We ran RPA@r2SCAN on ordered FeSi0.25Ge0.75 (Im-3m) and found that its energy relative to the composition-weighted average of FeSi and FeGe in their Pm-3m forms is 11.79 meV per atom.